When neutral Al on the Co site (AlCo) (site 3 of 3) in orthorhombic TaMoCo5Al (space group #38) (cell size N_atoms = 32) is calculated with r2SCAN+rVV10, the N(E) within ~0.4 eV of E_F is 0.788 states/eV per atom.
We ran optPBE-vdW on a neutral vacancy on the Pt sublattice (VPt) (site 1 of 2) in tetragonal Ca8Pt5Au (space group #82) (cell size N_atoms = 28) and found that its N(E) within ~0.4 eV of E_F is 0.420 states/eV per atom.
When the (010) surface of Ti2Pd3 (space group Cmcm) (9.4 Å film) is calculated with DFT-r2SCAN (remark: doubtful), the N(E) within ~0.4 eV of E_F is 0.881 states/eV per atom.
We ran rVV10 on a neutral O interstitial in AsP (space group P3m1) (36-atom cell) and found that its N(E) within ~0.4 eV of E_F is 0.199 states/eV per atom.
We ran DFT-PBEsol on a Pd dopant on a Ni site (PdNi) (next to 10 Ni and 2 Rh) in cubic RhNi7 (space group #225) (1 of 28 replaced) and found that its N(E) within ~0.4 eV of E_F is 1.524 states/eV per atom, its spin polarisation near the Fermi level is -52.17 %, its total spin magnetic moment of the cell is 20.98 μ_B and its largest on-site spin moment is 0.800 μ_B.
We ran DFT-PBEsol on a Bi dopant on a Sb site (BiSb) in hexagonal Sc2AsSb (space group #194) (1 of 8 replaced) (remark: doubtful) and found that its N(E) within ~0.4 eV of E_F is 0.313 states/eV per atom.
When a Sr dopant on a Ca site (SrCa) (11-fold site) in monoclinic Ca2AuGe2 (space group #12) (1 of 12 replaced) is calculated with r2SCAN+SOC, the N(E) within ~0.4 eV of E_F is 0.279 states/eV per atom.
When monoclinic ZrNbSe2Te2 (space group #10) is calculated with rVV10, the N(E) within ~0.4 eV of E_F is 0.578 states/eV per atom.
We ran optB88-vdW on a neutral Cu vacancy (site 2 of 3) in La2Cu4AlSn3 (space group P-4m2) (30-atom cell) and found that its N(E) within ~0.4 eV of E_F is 0.448 states/eV per atom.
We ran rVV10 on In substituting for Ta (site 1 of 2) in 4Hb-TaSe2 (space group P63/mmc) (1 in 16) (remark: doubtful: the cells may differ in a second way, such as a distortion that only some of them made, so their differences needn't come from the stated change) and found that its N(E) within ~0.4 eV of E_F is 0.541 states/eV per atom.
When a Bi dopant on a Se site (BiSe) (site 5 of 5) in trigonal Pt5S3Se5Te2 (space group #156) (doped with 20% bismuth) is calculated with rev-vdW-DF2, the N(E) within ~0.4 eV of E_F is 0.299 states/eV per atom.
When a Gd dopant on a Ti site (GdTi) in gamma-TiAl (1 of 16 replaced) is calculated with PBEsol+SOC, the N(E) within ~0.4 eV of E_F is 0.901 states/eV per atom, the total spin magnetic moment of the cell is 7.364 μ_B, the largest on-site spin moment is 6.867 μ_B and the maximum on-site orbital magnetic moment (absolute value) is 0.015 μ_B.
We ran HSE03 on a Cu dopant on an Au site (CuAu) in tetragonal BaCa2Au2 (space group #139) (1 of 10 replaced) and found that its N(E) within ~0.4 eV of E_F is 0.620 states/eV per atom.
We ran DFT-HSE06 on a neutral O vacancy in ScCu6O8 (space group Fm-3m) (30-atom cell) and found that its N(E) within ~0.4 eV of E_F is 0.296 states/eV per atom.
When RuCo4In3 (space group P4/mmm) is calculated with BEEF-vdW, the N(E) within ~0.4 eV of E_F is 0.873 states/eV per atom, the spin polarisation near the Fermi level is -23.08 % and the largest on-site spin moment is 1.495 μ_B.
When a neutral vacancy on the C sublattice (VC) in orthorhombic TiW4CN4 (space group #38) (cell size N_atoms = 50) is calculated with DFT-PBEsol, the N(E) within ~0.4 eV of E_F is 0.400 states/eV per atom.